Simulation summary

Q: What does DD-PBE0 on HSE06 geometries give for yttrium at the tin position in cassiterite (SnO2) (charge +1, spin 1, about C2v symmetry, nucleus: O with 2 Sn at 2.16 Å and 1 Y at 2.40 Å, with the most spin, mean of 2 alike)?
A: The isotropic hyperfine parameter a for ¹⁷O is -25.1 MHz, the anisotropic ¹⁷O hyperfine coupling constant b (A∥ = a + 2b) is -65.3 MHz, the electric quadrupole interaction constant eQV_zz/h of O-17 is -14.0 MHz and the site spin magnetisation (Voronoi-cell integration) is 0.892 electrons.

Q: What does PBEsol on HSE06 geometries give for an oxygen divacancy (V_O–V_O) in InGaZnO4 [P2/m, #10] (Ga and Zn ordered in rows, charge +1, spin 1/2, on the O site with 3 In and 1 Zn at a mean 2.12 Å and the O site with 3 In and 1 Zn at a mean 2.12 Å, about C2h symmetry, nucleus: O with 1 Zn at 1.98 Å and 3 In at 2.15 to 2.17 Å, 3.91 Å from the atom with the most spin, mean of 4 alike) (remark: this charge is never the stable one)?
A: The isotropic hyperfine parameter a for ¹⁷O is -10.4 MHz, the anisotropic ¹⁷O hyperfine coupling constant b (A∥ = a + 2b) is -1.33 MHz and the site spin magnetisation (Voronoi-cell integration) is 0.011 electrons.

Q: What does DD-PBE0 on HSE06 geometries give for the lanthanum-vacancy pair (La_Zr–V_O) in monoclinic ZrO2 [P21/c, #14] (charge +2, spin 1/2, on the O site with 3 Zr at a mean 2.09 Å, about C1 symmetry, nucleus: O with 2 Zr at 1.98 to 2.19 Å and 1 La at 2.40 Å, 2.43 Å from the atom with the most spin)?
A: The isotropic hyperfine parameter a for ¹⁷O is -31.2 MHz, the anisotropic ¹⁷O hyperfine coupling constant b (A∥ = a + 2b) is -33.3 MHz, the electric quadrupole interaction constant eQV_zz/h of O-17 is -3.47 MHz and the site spin magnetisation (Voronoi-cell integration) is 0.204 electrons.

Q: What does PBEsol on HSE06 geometries give for the boron-boron pair (B_Si–B_Si) in HfSiO4 [I41/amd, #141] (charge -1, spin 1/2, about C1 symmetry, nucleus: O with 1 B at 1.45 Å and 2 Hf at 2.13 to 2.23 Å, 2.51 Å from the atom with the most spin) (remark: this charge is never the stable one)?
A: The isotropic hyperfine parameter a for ¹⁷O is -2.41 MHz, the anisotropic ¹⁷O hyperfine coupling constant b (A∥ = a + 2b) is -12.7 MHz, the electric quadrupole interaction constant eQV_zz/h of O-17 is -3.07 MHz and the site spin magnetisation (Voronoi-cell integration) is 0.082 electrons.

Q: What does r2SCAN on HSE06 geometries give for the fluorine-scandium pair (F_O–Sc_Hf) in monoclinic HfO2 [P21/c, #14] (charge +1, spin 1/2, on the O site with 3 Hf at a mean 2.08 Å, about C1 symmetry, nucleus: O with 3 Hf at 2.04 to 2.15 Å, 2.71 Å from the atom with the most spin) (remark: in a test radical the isotropic part was over 25% off the all-electron value)?
A: The isotropic hyperfine parameter a for ¹⁷O is -12.6 MHz and the anisotropic ¹⁷O hyperfine coupling constant b (A∥ = a + 2b) is -12.8 MHz.

Q: What does DD-PBE0 on HSE06 geometries give for Ag on Zn's site next to F on O's site in wurtzite ZnO [P63mc] (charge +1, spin 1/2, about Cs symmetry, nucleus: O with 3 Zn at 1.98 to 1.99 Å and 1 Ag at 2.14 Å, 2.14 Å from the atom with the most spin)?
A: The isotropic hyperfine parameter a for ¹⁷O is -52.9 MHz, the anisotropic ¹⁷O hyperfine coupling constant b (A∥ = a + 2b) is -38.7 MHz, the electric quadrupole interaction constant eQV_zz/h of O-17 is -4.27 MHz and the site spin magnetisation (Voronoi-cell integration) is 0.232 electrons.

Task: estimate the DD-PBE0 on HSE06 geometries result for vanadium (V, which isn't a vacancy) on Ge's site in rutile GeO2 [P42/mnm] (charge -1, spin 1, about D2h symmetry, nucleus: O with 2 Ge at 1.84 to 1.85 Å and 1 V at 1.97 Å, 1.97 Å from the atom with the most spin, mean of 4 alike).
Answer: isotropic hyperfine parameter a for ¹⁷O 3.60 MHz, anisotropic ¹⁷O hyperfine coupling constant b (A∥ = a + 2b) -0.96 MHz and site spin magnetisation (Voronoi-cell integration) 0.026 electrons

Q: What does DD-PBE0 on HSE06 geometries give for the lanthanum-vacancy pair (La_Zr–V_O) in ZrSiO4 [I41/amd, #141] (charge 0, spin 1/2, about Cs symmetry, nucleus: O with 1 Si at 1.61 Å, 1 Zr at 2.18 Å and 1 La at 2.31 Å, 5.7 Å from the atom with the most spin) (remark: this charge is never the stable one)?
A: The isotropic hyperfine parameter a for ¹⁷O is -6.04 MHz, the anisotropic ¹⁷O hyperfine coupling constant b (A∥ = a + 2b) is -0.71 MHz, the electric quadrupole interaction constant eQV_zz/h of O-17 is -2.81 MHz and the site spin magnetisation (Voronoi-cell integration) is 0.004 electrons.

Task: estimate the r2SCAN on HSE06 geometries result for the aluminum-yttrium pair (Al_Hf–Y_Zr) in HfZrO4 [Pc, #7] (polar orthorhombic phase, Hf and Zr in alternate (001) planes, charge -1, spin 1/2, about C1 symmetry, nucleus: O with 1 Al at 1.93 Å, 1 Hf at 2.37 Å and 1 Y at 2.45 Å, with the most spin) (remark: this charge is never the stable one; in a test radical the isotropic part was over 25% off the all-electron value).
Answer: isotropic hyperfine parameter a for ¹⁷O -92.3 MHz and anisotropic ¹⁷O hyperfine coupling constant b (A∥ = a + 2b) -113 MHz

Q: What does PBEsol on HSE06 geometries give for Al on Ga's site next to Fe on Ga's site in β-Ga2O3 [C2/m] (charge +1, spin 2, on the Ga site with 6 O at a mean 2.00 Å and the Ga site with 6 O at a mean 2.00 Å, about C1 symmetry, nucleus: O with 2 Ga at 1.84 to 1.94 Å and 1 Fe at 1.97 Å, 1.97 Å from the atom with the most spin) (remark: the ground state is unsure)?
A: The isotropic hyperfine parameter a for ¹⁷O is -19.7 MHz, the anisotropic ¹⁷O hyperfine coupling constant b (A∥ = a + 2b) is -3.21 MHz, the electric quadrupole interaction constant eQV_zz/h of O-17 is 3.96 MHz and the site spin magnetisation (Voronoi-cell integration) is 0.222 electrons.

Task: estimate the HSE06 hybrid DFT result for ruthenium at the titanium position in rutile TiO2 (charge +1, spin 3/2, about D2h symmetry, nucleus: O with 3 Ti at 1.94 to 1.99 Å, 4.57 Å from the atom with the most spin, mean of 8 alike).
Answer: isotropic hyperfine parameter a for ¹⁷O -0.11 MHz, anisotropic ¹⁷O hyperfine coupling constant b (A∥ = a + 2b) -0.24 MHz, site spin magnetisation (Voronoi-cell integration) 0.003 electrons and site-projected net spin of p character (PAW sphere) 0.002 electrons

Q: What does PBEsol on HSE06 geometries give for B on Si's site next to interstitial Li in alpha-quartz SiO2 [P3221] (charge +1, spin 1/2, about C1 symmetry, nucleus: O with 2 Si at 1.60 to 1.62 Å, 2.61 Å from the atom with the most spin)?
A: The isotropic hyperfine parameter a for ¹⁷O is -2.31 MHz, the anisotropic ¹⁷O hyperfine coupling constant b (A∥ = a + 2b) is -7.57 MHz, the electric quadrupole interaction constant eQV_zz/h of O-17 is -4.68 MHz and the site spin magnetisation (Voronoi-cell integration) is 0.044 electrons.

Q: What does r2SCAN on HSE06 geometries give for Au on Al's site in α-Al2O3 [R-3c] (charge +1, spin 1/2, about C1 symmetry, nucleus: O with 3 Al at 1.90 to 2.08 Å and 1 Au at 2.01 Å, 2.01 Å from the atom with the most spin) (remark: in a test radical the isotropic part was over 25% off the all-electron value)?
A: The isotropic hyperfine parameter a for ¹⁷O is -15.8 MHz and the anisotropic ¹⁷O hyperfine coupling constant b (A∥ = a + 2b) is -5.93 MHz.

Q: What does PBEsol on HSE06 geometries give for the calcium-nitrogen pair (Ca_Y–N_O) in C-type Y2O3 (charge +1, spin 1/2, on the Y site with 6 O at a mean 2.28 Å, about C1 symmetry, nucleus: O with 1 N at 1.39 Å, 1 Ca at 2.32 Å and 2 Y at 2.44 to 2.52 Å, 1.39 Å from the atom with the most spin)?
A: The isotropic hyperfine parameter a for ¹⁷O is -9.27 MHz, the anisotropic ¹⁷O hyperfine coupling constant b (A∥ = a + 2b) is -38.5 MHz, the electric quadrupole interaction constant eQV_zz/h of O-17 is -10.5 MHz and the site spin magnetisation (Voronoi-cell integration) is 0.231 electrons.

Task: estimate the DD-PBE0 on HSE06 geometries result for the gallium-titanium pair (Ga_Mg–Ti_Mg) in periclase (MgO) (charge 0, spin 1/2, about C2v symmetry, nucleus: O with 5 Mg at 2.09 to 2.13 Å and 1 Ti at 2.34 Å, 2.34 Å from the atom with the most spin, mean of 2 alike) (remark: this charge is never the stable one).
Answer: isotropic hyperfine parameter a for ¹⁷O 0.46 MHz, anisotropic ¹⁷O hyperfine coupling constant b (A∥ = a + 2b) -0.57 MHz, electric quadrupole interaction constant eQV_zz/h of O-17 -0.78 MHz and site spin magnetisation (Voronoi-cell integration) 0.006 electrons